compound & symmetry & system & method & calculated VBM–CBM gap [eV] \\
\hline
tetragonal LaPtAuCd2 & P4/nmm, no. 129 & - & DFT-LDA & 0.00 \\
monoclinic GeF4 (germanium tetrafluoride) & C2/c, no. 15 & +1% biaxial strain in the (010) plane & DD-r2SCANH & 13.17 \\
Cd2TiO4 & P4322 & on the lattice of Zn2TiO4 & EV93 & 2.45 \\
triclinic Y2TaNbO8 & P-1, no. 2 & - & B3PW91 & 5.42 \\
trigonal NaSrSbCl6 & P312, no. 149 & - & DFT-LDA & 3.24 \\
trigonal Pb3Hg5S7Se & P3m1, no. 156 & - & SG4 & 0.00 \\
tetragonal GeZrTi2O8 & P422, no. 89 & on the lattice of HfZrTi2O8 & HSE & 1.64 \\
rhombohedral SnSi7C3Ge5 & R3m, no. 160 & +0.75% shear strain between [1-100] and [11-20] & GFN1-xTB (tight binding) & 0.00 \\